## gaseous IrMeCl3, name: trichloro(methyl)iridium
ωB97X-D3(BJ) results
Hirshfeld charge on the Ir atom: 0.37 e
Hirshfeld charge on the methyl ligand: 0.03 e
least positive Hirshfeld charge on one Cl atom: -0.16 e
most positive Hirshfeld charge on one Cl atom: -0.08 e
Hirshfeld spin population on the Ir atom: 0.65
Hirshfeld spin population on the methyl ligand: 0.00

## h-BN-like AlN with 25% Sc substitution on the cation sublattice, layers constrained to be planar, εxx = εyy = -3% referred to the wurtzite phase's (0001) plane, one SQS realization, Al36Sc12N48
r²SCAN+rVV10 results
mean Bader charge of Al: 2.52 e
mean Bader charge of Sc: 1.84 e
mean Bader charge of N: -2.35 e

## gaseous ReOF5, name: pentafluorooxorhenium
binary-encounter-Bethe (BEB) theory on Hartree-Fock orbitals with an ωB97M-V threshold results
remark: not checked against measurements; Hartree-Fock's electronic state may differ from DFT's
total electron-impact ionization cross section at 200 eV: 8.46 Å²
total electron-impact ionization cross section at 500 eV: 5.76 Å²
total electron-impact ionization cross section at 1000 eV: 3.72 Å²

## gas-phase dissociation ZnMe(OEt) → Zn(OEt) + CH3
r²SCAN-D4//ωB97X-D3(BJ) results
remark: not checked against measurements
bond dissociation energy at 0 K: 3.00 eV

## SrAu2Ge2 [I4/mmm], r2SCAN structure
DFT-r2SCAN results
mean Fermi velocity: 9.81 ×10⁵ m/s

## a-SiOCN (11 at.% H, Si40O40N18C10H14 supercell), reaction Si-O + H2O → Si-OH + H-O of one molecule with one Si-O bond, at one 1.67 Å bond in a bridge with Si–O–Si angle 172°, chosen for an energetically low product, nearest neighbours 3 O and 1 C for the attacked Si and 2 Si for the leaving O
PBE0-D3(BJ) on r²SCAN+rVV10 geometries results
remark: the same calculation in r2SCAN+rVV10 missed its lab check on reaction energies; the glass is a bond-switching model
reaction energy (from the free gas and the empty glass, negative if favourable): -1.18 eV

## zinc-blende GeSi [F-43m], Ru on Ge's site
DFT-HSE06 results
remark: a further charge may be stable
highest stable charge: 0.00 e
lowest stable charge: -1 e

## the reaction SiCl2I* → SiClI* + Cl* on Si-terminated TaSi2(10-12)
harmonic transition-state theory on rev-vdW-DF2 results
remark: this method missed its lab check on barriers
log10 of the forward rate constant in s⁻¹ (200 °C): 9.6
log10 of the forward rate constant in s⁻¹ (300 °C): 10.1
log10 of the forward rate constant in s⁻¹ (400 °C): 10.4
log10 of the backward rate constant in s⁻¹ (300 °C, per site at unit coverages): 9.0

## amorphous indium gallium zinc oxide with an atomic ratio of In:Ga:Zn = 3:2:1, In atom (with a share of the trapped electrons; neighbours O at 2.05, 2.10 and 2.24 Å; nearest metal Ga at 2.62 Å; 2.09 Å from the defect) at an O vacancy holding one H (charge -1; as H on metal; the missing O was bonded to 2 In, 1 Ga and 1 Zn; nearest metals Ga at 2.1 Å, In at 2.1 Å, Zn at 2.4 Å, In at 2.5 Å and In at 3.6 Å)
DFT-r2SCAN results
remark: not checked against measurements; a learned potential made the glass; metals trap two of the electrons, and in HSE06 such forms are almost never as stable as charge +1; includes a lasting rearrangement of the glass; without the cell's charged background, about 0.2 eV higher per unit of positive charge; with the core hole its sign may differ
initial-state In 1s binding-energy shift (relative to its element's mean in the defect-free film): 0.35 eV
initial-state In 1s binding-energy shift (relative to the same atom without the defect): 0.24 eV

## single Pt atom on Se-deficient freestanding monolayer InSe, one Se atom removed from the top surface
RPBE on r²SCAN+rVV10 geometries results
remark: not checked against measurements; a trap on the path costs more to leave; from below, a trap on the path costs more to leave
barrier to pass through the sheet from where it lands (from above): 2.07 eV
barrier to pass through the sheet from where it lands (from below): 0.61 eV

## o-HfO2 [Pca2_1], Si atom occupying an O lattice site, substitutional site 4a, first coordination shell 3 × Hf and 1 × O, average site-to-neighbour distance 2.21 Å
DD-RSH-CAM results
distance from the Si atom to its nearest neighbour, Hf (charge -2): 2.41 Å
displacement of the Si atom from the lattice site (charge -2): 0.79 Å

## surface decomposition of MoO(OH)* to MoO2* + H* on the Si termination of tetragonal-phase MoSi2(112)
optB88-vdW//rev-vdW-DF2 results
remark: the same calculation in rev-vdW-DF2 missed its lab check
activation barrier from the adsorbed reactant: 0.90 eV

## amorphous indium gallium zinc oxide with an atomic ratio of In:Ga:Zn = 2:1:2, O atom (neighbours In at 2.05 Å (which has 6 O), In at 2.14 Å (5 O), In at 2.17 Å (4 O); 2.58 Å from the defect) at an O vacancy holding two H (charge 0; as two H on metals; the missing O was bonded to 2 In and 2 Zn; nearest metals In at 2.2 Å, In at 2.2 Å, Zn at 2.6 Å, Zn at 3.1 Å and In at 3.7 Å)
HSE06 on r²SCAN geometries results
remark: such values missed their lab check; a learned potential made the glass; the sign means little, as η is near 1
quadrupole coupling C_Q of ¹⁷O: 3.95 MHz
field-gradient asymmetry η: 0.86

## reaction HCl + Nb(O)(OH)2(NHNb(O)(OH)2) → Nb(O)(OH)2(NH2) + Nb(O)Cl(OH)2 in aqueous solution, 1 M undissociated species in pure water, implicit solvent only
LC-ωPBE-D3(BJ)/SMD//B3LYP-D4 results
remark: checked against only a few measurements
Gibbs energy of reaction at 25 °C: -85.0 kJ/mol

## gaseous GeCl3(OPh), name: trichloro(phenoxy)germane
ωB97X-D3(BJ) results
zero-point energy: 2.740 eV

## H atom transfer from adsorbed CH3CH2CH3 to the Si-terminated CoSi2(111) surface, leaving CH3CH2CH2*
harmonic transition-state theory on optB88-vdW//rev-vdW-DF2 results
remark: the same calculation in rev-vdW-DF2 missed its lab check on barriers
log10 of the forward rate constant in s⁻¹ (200 °C): -1.4
log10 of the forward rate constant in s⁻¹ (300 °C): 0.9
log10 of the forward rate constant in s⁻¹ (400 °C): 2.6
log10 of the backward rate constant in s⁻¹ (300 °C, per site at unit coverages): 1.1
log10 of the reaction probability per collision from the gas (300 °C): -11.2

## bare amorphous InGaZnO4, reaction Ta(NMe2)5 → Ta(NMe2)4* + NMe2* (dissociative adsorption), surface cell area 1.16 nm²
transition-state theory on HSE06-D3(BJ)//r²SCAN+rVV10 results
remark: r2SCAN+rVV10 missed its lab check on barriers; one patch of a glass that a learned potential made; other bonds change too
log10 of the rate constant of crossing the barrier in s⁻¹ (from the adsorbed state, 100 °C): 2.9
log10 of the rate constant of crossing the barrier in s⁻¹ (from the adsorbed state, 200 °C): 4.9
log10 of the rate constant of crossing the barrier in s⁻¹ (from the adsorbed state, 300 °C): 6.2
log10 of the rate constant of crossing the barrier in s⁻¹ (from the adsorbed state, 400 °C): 7.1

## Zr-alloyed anatase TiO2 with 3 Zr on the Ti sublattice per 8 formula units, one special quasirandom structure, stress-free, space group P2
DFT-PBEsol results
remark: not checked against measurements
lowest zone-center optical phonon (24-atom cell, no LO-TO splitting): 38 cm-1
highest zone-center optical phonon (24-atom cell, no LO-TO splitting): 810 cm-1

## gas-phase dissociative electron attachment e⁻ + ZnEt(NMe2) → Zn(NMe2) + C2H5⁻
B2GP-PLYP-D3(BJ)//ωB97X-D3(BJ) results
remark: not checked against measurements
thermochemical threshold energy at 0 K: 3.25 eV

## bare Rh(111), reaction Hf(NMe2)4 → Hf(NMe2)3* + NMe2* (dissociative adsorption), 0.99 nm² cell
r²SCAN+rVV10 results
remark: not checked against measurements; r2SCAN+rVV10's magnetism here may be an artefact
adsorption energy before reaction (negative if bound): -4.06 eV
reaction energy (from the separated reactants to the product): -3.33 eV
reaction energy (from the separated reactants to the product, at the best site found): -3.97 eV

## Al(C2H5)Cl* dissociation to Al(C2H5)* + Cl* on the NiAl(110) surface exposing both Al and Ni
harmonic transition-state theory on optB88-vdW//rev-vdW-DF2 results
remark: the same calculation in rev-vdW-DF2 missed its lab check on barriers; no saddle was found on the path
log10 of the forward rate constant in s⁻¹ (200 °C): 8.0
log10 of the forward rate constant in s⁻¹ (300 °C): 9.0
log10 of the forward rate constant in s⁻¹ (400 °C): 9.7

## non-crystalline ZrO2 layer over a non-crystalline Al2O3 underlayer, interstitial H (charge +1; 1.6 Å into the amorphous Al2O3 from the interface; nearest its centre are H at 0.0 Å, O at 1.0 Å and O at 1.8 Å) in a stack
PBEsol on HSE06 geometries results
remark: atoms' shifts narrowly missed their lab check; one small model of the interface
initial-state Al 2p binding-energy shift caused by the defect (one atom 3.4 Å from the defect's centre): 0.31 eV
initial-state O 1s binding-energy shift caused by the defect (one atom 3.4 Å from the defect's centre): 0.27 eV
initial-state O 1s binding-energy shift caused by the defect (one atom 3.5 Å from the defect's centre): 0.48 eV

## O vacancy close to the interface of polar 4H-SiC surfaces with nitrided SiO2, 0.4 Å into the amorphous SiO2 from interface 1, the Si face, (0001), of 4H-SiC against nitrided SiO2, total charge 0, reaction: Si-Si + H2O → Si-OH + H-Si
r²SCAN+rVV10 results
remark: one path at one site in one model; may include a change elsewhere in the stack; an end point may not be fully relaxed; not checked against measurements
forward barrier: 0.95 eV
reverse barrier: 1.91 eV
reaction energy (final less initial state): -0.96 eV

## bare Mo(110) surface, reaction Mo(NtBu)2(NMe2)2 → Mo(NtBu)(NMe2)2* + NtBu* (Mo(NtBu)2(NMe2)2 = bis(tert-butylimido)bis(dimethylamido)molybdenum) at a full inhibitor layer of butanal (bound by butanal → C4H7O* + ½ H2; 5.9 per nm²), less one molecule per cell,, in-plane cell area 1.54 nm², pressure of the gas 10 Pa
transition-state theory on r²SCAN+rVV10 results
remark: not checked against measurements; a structure isn't fully relaxed; a surface atom is drawn up, over an unknown barrier; from a constrained structure, not a true saddle; its electronic state is in doubt; with estimated vibrations
log10 of the prefactor of the reaction from the adsorbed state in s⁻¹ (250 °C): 9.5
log10 of the rate constant of the reaction from the adsorbed state in s⁻¹ (250 °C): -52.7